At the LAK on r2SCAN geometries level, an O vacancy holding one H (charge 0; as H on metal; the missing O was bonded to 1 In, 1 Ga and 2 Zn; nearest metals Zn at 2.0 Å, Zn at 2.0 Å, Ga at 2.5 Å, In at 2.6 Å and Ga at 3.3 Å) in a-InGaZnO$_4$ (remark: not checked against measurements; a learned potential made the glass; this form is never the stable one in HSE06) shows a root-mean-square width of the entire electron spin resonance spectrum arising from indium, gallium and hydrogen hyperfine interactions of 327.6 mT, a residual In, Ga and H hyperfine-induced ESR width without the dominant nucleus (SD of the full spectrum about its centre) of 17.8 mT and a spin participation ratio (as a fraction of a cell of about 170 atoms) of 0.046. At the CCSD(T)//ωB97X-D3(BJ) level, gaseous Sb(tBu)Cl2 (name: (tert-butyl)dichloroantimony) (remark: not checked against measurements) shows a first vertical ionization energy of 9.08 eV, an adiabatic ionization energy (AIE) of 8.58 eV, an electron affinity E(optimized neutral) − E(optimized anion) of 1.42 eV and an anion vertical electron detachment energy (VEDE) of 2.95 eV. At the r2SCAN + T-matrix level, Er$_\text{Si}$ in beta-silicon nitride (space group P6$_3$/m) (in the q = -1 charge state) (remark: not checked against measurements; the defect's scattering is probably a little low; a charged defect's resonance can depend on the cell's size; this method makes the pure crystal's conductivity far too high) shows a ν$_{res}$, lowest resonant scattering frequency of phonons, sharp or broad, from phase shifts of 2.4 THz. At the PBEsol + non-self-consistent spin-orbit coupling on rescaled r2SCAN geometries level, an unsupported (101) film with a thickness of 0.66 nm, made of Al3 Ru2 (space group I4/mmm) (atomic layers: 11, termination: Al on both faces, as-cut spacing to next Al layer: 0.58 Å, temperature: 300 K, transport direction: [010]) (remark: not checked against measurements) shows a ballistic conductance per unit width for a Fermi level shift of -0.2 eV of 5.70 G₀/nm, a ballistic conductance per unit width for a Fermi level shift of -0.1 eV of 4.92 G₀/nm, a ballistic conductance per unit width for a Fermi level shift of +0.1 eV of 4.34 G₀/nm and a ballistic conductance per unit width for a Fermi level shift of +0.2 eV of 4.12 G₀/nm. According to r2SCAN + Kubo-Greenwood on PBEsol geometries, chlorine atoms randomly occupying aluminum lattice sites in Al$_3$Sc (scandium trialuminide) (space group Pm$\bar{3}$m) (concentration 8% on the aluminum sublattice, 5.8 per 100 sites overall, frozen ions, orientationally averaged) (remark: many defects may have changed form on relaxing) has a residual electrical resistivity of 103 uOhm cm and a residual electrical resistivity normalized by defect concentration of 18 μΩ cm per % of sites. According to RPBE, NbSi$_2$ (niobium disilicide) (space group P6$_2$22) (C40 crystal, stretched in the [0001] direction, cell otherwise free to relax) has a σ$_{true}$ (tension, ε = 1%) of 3.76 GPa, a σ$_{true}$ (tension, ε = 2.5%) of 8.81 GPa, a σ$_{true}$ (tension, ε = 5%) of 15.9 GPa, a σ$_{true}$ (tension, ε = 7.5%) of 21.2 GPa, a σ$_{true}$ (tension, ε = 10%) of 25.4 GPa and a σ$_{true}$ (tension, ε = 12.5%) of 29.0 GPa. At the hybrid DFT (HSE06) level, interstitial O near the interface of orthorhombic Hf0.5Zr0.5O2(100) on amorphous Al2O3 (4.1 Å into the amorphous Al2O3 from interface 1, bonded to 3 Al at charge 0, bonded to 3 Al at charge -2) (remark: one site in one model; its depth differs with its charge; this method missed its lab check) shows an A$_{iso}$(17O) of the atom with the highest spin population, q = -1 of -76.6 MHz. At the rev-vdW-DF2//r2SCAN+rVV10 level, the reaction BH3(g) → BH2* + H* (dissociative adsorption) at the two atoms of one dimer (bare Si and bare Si) on clean Si(001)-2x1, one subsurface P just under the site (surface cell area 2.36 nm²) (remark: r2SCAN+rVV10 missed its lab check on barriers; a higher saddle may lie on the way; the saddle covers only a later part of the step; the saddle covers only part of the step) shows a backward reaction barrier of 0.08 eV. According to hybrid DFT (HSE06), the Fe$_\text{Ga}$–As$_\text{N}$ pair in GaN (gallium nitride) (charge 0, spin 5/2, about C3v symmetry, nucleus: Ga with 3 N at 1.93 to 1.94 Å and 1 As at 2.27 Å, 3.8 Å from the atom with the most spin, mean of 3 alike) (remark: the isotropic part lacks core polarization) has a ⁶⁹Ga A-tensor eigenvalue of least magnitude of 4.65 MHz, a ⁶⁹Ga A-tensor eigenvalue of intermediate magnitude of 5.22 MHz and a ⁶⁹Ga A-tensor eigenvalue of largest magnitude of 9.09 MHz. According to r2SCAN+rVV10, monolayer NbOF$_2$ in the NbOI$_2$ structure (in a form with the cell's two metals shifted opposite ways, on its own relaxed lattice) (remark: not checked against measurements) has a ΔE relative to the polar phase of -17.61 meV per 8-atom cell. According to DFT (r2SCAN), GaSb (F-43m) with B on 3.12% of the Ga sites (5.5×10²⁰ cm⁻³) (periodic array of neutral dopants, at the undoped r2SCAN+rVV10 lattice, site symmetry -43m) (remark: not checked against measurements) has a mean nearest-neighbour distance of boron of 2.368 Å, a displacement Δr of B relative to the host lattice site of 0.00 Å and an average bond length of the replaced host atom before doping of 2.643 Å. At the HISS level, N substituting for O near the a-SiO$_2$/a-InGaZnO$_4$ interface (a-InGaZnO$_4$ side of interface 1, d = 1.3 Å) (remark: one site in one model; a metastable level in HSE06; the glass itself may hold the carrier; includes a wider rearrangement of the stack; an unsure charge correction; the same calculation in HSE06 missed its lab check) shows a (+5/+4) charge transition level above the a-InGaZnO$_4$ VBM of 3.50 eV. At the HSE06-D3(BJ)//r2SCAN+rVV10 level, the etch step (*Si)2(*SiH)SiH → the surface without it + SiH2(g) (SiH2 leaving, with its neighbour's H) on H/Si(100)-(2×1) with H-Si-Si-H dimers (1.18 nm² supercell) (remark: its k-points omit Γ, so the gap may be too wide) shows a calculated E$_g$ of the thin slab before reaction, surface states included of 2.12 eV, a vacuum-aligned HOMO level of the starting slab of -5.50 eV and a vacuum-aligned LUMO level of the starting slab of -3.38 eV. At the ωB97M-V//ωB97X-D3(BJ) level, the gas-phase dissociation NbPhF4⁻ → NbF4⁻ + Ph (remark: not checked against measurements) shows an E$_{diss}$ at 0 K of 3.07 eV. At the PBEsol with a finer k-mesh on r2SCAN+rVV10 geometries level, a short-circuited IrO$_2$(100)/Hf$_{0.5}$Zr$_{0.5}$O$_2$(001)/IrO$_2$(100) capacitor with a polar Pca2_1 film and O-terminated electrodes (8 cation planes thick, ordered alloy, rutile IrO2 strained to fit the film, abrupt single-domain model, polarization counted from cubic fluorite, with 1 O added for each outermost cation at its top interface, polarized toward the top interface) (remark: the same calculation in HSE06 missed its lab check; carriers spilled into the film in r2SCAN+rVV10, so barriers and fields reflect a pinned band edge, not the interface) shows an electron injection barrier at the electrode from which the polarization points away of 3.19 eV, an electron barrier Φ$_e$ at the interface with positive bound polarization charge of 4.50 eV, a Schottky barrier for holes Φ$_{Bp}$ (P away from the contact) of 0.90 eV and a Schottky barrier for holes Φ$_{Bp}$ (P toward the contact) of -0.41 eV. At the r2SCAN+rVV10 level, near-interface V_O, amorphous SiO$_2$ on 1L MoS$_2$ (4.5 Å into the amorphous SiO2 from interface 1, total charge 0, reaction: Si-Si + a free H atom → Si• + H-Si, or a bridge of H) (remark: one path at one site in one model; may include a change elsewhere in the stack; not checked against measurements) shows a final-state energy vs. neutral site plus a gas-phase H atom of -0.88 eV.